First-principles data

Crystal, Symmetry, Case, Functional, Volumetric strain [%]
rhombohedral Ta3FeCo7Sn, "R3m, rhombohedral", under 3 GPa, PBEsol, -1.212
rhombohedral Ca3Ni8In, "R3m, rhombohedral", under 15 GPa, r2SCAN, -9.903
hexagonal Pd3InSn2, "P-6m2, hexagonal", under 3 GPa, r2SCAN, -2.446
trigonal GaBNSb, "P3m1, trigonal", under 3 GPa, r2SCAN+rVV10, -3.566
infinite-layer GdNiO2, -, under 4 GPa, PBEsol, -2.199
tetragonal Sr2OTe, "P4/nmm, tetragonal", under 6 GPa, HSE06, -9.769
tetragonal VCr7, "I4/mmm, tetragonal", under 2 GPa, r2SCAN, -0.737
rhombohedral Ca6W2N6O, "R-3, rhombohedral", under 9 GPa, r2SCAN, -8.911
HfV2WO10, P4, at 5 GPa, r2SCAN, -9.086
trigonal NbMo3Se6Te2, "P3m1, trigonal", under 4 GPa, r2SCAN+D3(BJ), -6.759
NaLaTi2O6, P4/mmm, at 5 GPa, r2SCAN, -2.394
hexagonal WS2, "P-6m2, hexagonal", under 3 GPa, HSE06+D3, -5.758
tetragonal MnS, "P42/mnm, tetragonal", under 2.5 GPa, PBEsol, -4.429
hexagonal SrTa4O11, "P6322, hexagonal", under 4 GPa, HSE06, -2.027
F, I4/m, at 2 GPa, r2SCAN+D3(BJ), -12.42
trigonal YLuN2, "P-3m1, trigonal", under 8 GPa, r2SCAN, -4.084